DFT results

We ran r2SCAN+rVV10 on Na6Mg(SO4)4 [#1] and found that its enthalpy of formation is -2.04 eV/atom.
When Sr3AlN3 [#176] is calculated with r2SCAN+rVV10, the density is 4.15 g cm⁻³, the energy above the convex hull of competing phases is 52 meV atom⁻¹ and the cohesive energy (E_coh) is 4.45 eV/atom.
When Pr4Sc3Ni3 [#186] is calculated with r2SCAN (remark: 4f moments left out), the net magnetization is 0.00 μB/atom.
We ran r2SCAN+rVV10 on Mg6AsPN2 [#31] and found that its average volume per atom is 14.6 Å^3/atom.
We ran r2SCAN+rVV10 on the Li3Zn4In2AlS10 (101) surface [#1] (remark: may be polar) and found that its surface energy γ is 0.78 J m-2.
We ran r2SCAN on a V_Al^0 center in B2 PtAl [#221] (Al-rich conditions) and found that its E_f is 1.37 eV.
When Nd2MgGeO6 [#14] is calculated with HSE06, the enthalpy of formation is -2.91 eV/atom.
When LiBi3SiO7 [#173] is calculated with HSE06, the computed Eg (direct) is 4.28 eV, the density is 7.80 g cm⁻³ and the energy above the convex hull of competing phases is 56 meV atom⁻¹.
When Co3AlO6 [#146] is calculated with r2SCAN, the average volume per atom is 8.5 Å^3/atom.
When NbSe [#215] is calculated with r2SCAN, the shear modulus of elasticity is 34 GPa and the E is 89 GPa.
When Cu3S4 [Fd-3m] is calculated with r2SCAN, the net magnetization is 0.00 μB/atom.
When LiSn3 [#122] is calculated with HSE06+D3, the average volume per atom is 24.6 Å^3/atom.